elementary step CHCCCHCHO* + O* → CHCCCHCO* + OH* on Ir(100); RPBE//rev-vdW-DF2 (remark: not checked against measurements); ΔE of reaction with adsorbates at infinite separation: -0.47 eV
amorphous La2Si2O7, reaction La-O + HCl → La-Cl + H-O of one molecule with one La-O bond, at one 2.64 Å bond picked as typical, with the attacked La bonded to 8 O, and the leaving O to 1 Si and 3 La at angles of 94°, 98° and 113° to the bond; r2SCAN on r2SCAN+rVV10 geometries (remark: the same calculation in r2SCAN+rVV10 missed its lab check on reaction energies; a learned potential made the glass; other bonds change too; the search is unsure in glasses with a metal; the molecule falls apart with no barrier; the attacked bond doesn't fully break); E(product) − E(empty glass) − E(free molecule): -0.06 eV
elementary step H₂O* → OH* + H* on Rh(111) precovered with 1.9 cyclopentadienyl groups per nm², 1.57 nm² cell; RPBE//rev-vdW-DF2 (remark: not checked against measurements); ΔE of reaction with adsorbates at infinite separation: 0.28 eV
surface reaction CH₃CH₂CH₂CH* → CH₃CH₂CH₂C* + H* over θ-CuAl₂(101) (Al/Cu termination); r2SCAN+rVV10//rev-vdW-DF2 (remark: not checked against measurements); ΔE of reaction with adsorbates at infinite separation: 0.32 eV
OH-terminated α-cristobalite SiO₂(101) with 4.9 OH nm⁻² as single silanols, reaction O-AlMe(OiPr)* + NH2 → O-AlMe(OCMe2)* + NH3 (hydrogen abstraction by a radical; following O-H* + AlMe2(OiPr) → O-AlMe(OiPr)* + CH4; the grafted Al is bonded to one O and one OH of the surface), 1.63 nm² cell; rev-vdW-DF2//r2SCAN+rVV10 (remark: not checked against measurements; other bonds change too); reaction energy from separated reactants to separated products: -0.67 eV; reaction energy ΔEr before product desorption, referenced to the separated reactants: -1.79 eV; desorption energy of the gas-phase product: 1.12 eV
anatase TiO₂(001) ALD starting surface with 4.7 terminal hydroxyls (OH) per nm², reaction O-H* + O-Ti(OtBu)3* → (O)2Ti(OtBu)2* + tBuOH (later ligand exchange; following O-H* + Ti(OtBu)4 → O-Ti(OtBu)3* + tBuOH; the grafted Ti is bonded to one O and one OH of the surface), 1.28 nm² cell; HSE06-D3(BJ)//r2SCAN+rVV10 (remark: not checked against measurements); reaction energy ΔEr to the isolated products: 1.55 eV; reaction energy to separated products at the most favourable site found: 0.59 eV; reaction energy to the adsorbed products, before desorption: 0.14 eV; desorption energy of the gaseous product: 1.41 eV
reaction CpH* → (Cp)* + H* on Si-terminated HfSi(210) (axes b < c < a); optB88-vdW//rev-vdW-DF2 (remark: not checked against measurements); ΔE of reaction with adsorbates at infinite separation: -0.71 eV
the reaction Al(N(CH3)2)3F* → Al(N(CH3)2)3* + F* on Al-terminated D023-ZrAl3(110); RPBE//rev-vdW-DF2 (remark: this method puts whole depositions too far uphill); ΔE of reaction with adsorbates at infinite separation: -0.36 eV
β-phase Si₃N₄ (0001) surface functionalized with NH₂ at 6.0 groups/nm² and NH at 6.0 groups/nm², etch step (*N)2(*NH)Zr(NH2) + HF(g) + H2O(g) → (*N)2(*NH)ZrF + H2O(g) + NH3(g) (HF replacing NH2, with H2O as the proton's relay; Zr in place of the reacting Si atom; the site also has a dative bond to *NH), 1.50 nm² cell; RPBE//r2SCAN+rVV10 (remark: not checked against measurements); reaction energy from separated reactants to separated products: -1.52 eV; reaction energy before product desorption (relative to isolated reactants): -1.91 eV; E(both gaseous products desorbed) − E(both adsorbed): 0.39 eV
the reaction HCOOH* + Br* → HCOO* + HBr* on Mo(111); RPBE//rev-vdW-DF2 (remark: not checked against measurements); ΔE of reaction with adsorbates at infinite separation: 1.28 eV
(2×1)-reconstructed Ge(100) surface with each dimer atom capped by a single F, etch step (*Ge)GeF3 + H2O(g) → *GeH + GeF3(OH)(g) (H2O breaking the last Ge-Ge back bond; once the site has reacted with 2 F2), 1.28 nm² cell; r2SCAN+rVV10 (remark: not checked against measurements; may include the relief of strain in an etched pit; other bonds change too); reaction energy from separated reactants to separated products: 0.61 eV; reaction energy before product desorption (relative to isolated reactants): -0.14 eV; desorption energy of the gas-phase product: 0.75 eV
reaction Co(EtCp)* → Co* + (EtCp)* on Co/Si-terminated CoSi2(110); rev-vdW-DF2 (remark: this method puts whole depositions too far uphill); ΔE of reaction with adsorbates at infinite separation: -0.30 eV